Simulation summary

When InLiO4Sn (Pmc21) is calculated with DFT-PBE (remark: doubtful), the harmonic mean of the directional hole effective masses is 3.027 m0. We ran DFT (LDA) on a 2D form of GeSb2Te4 and found that its calculated VBM–CBM gap is 0.7 eV.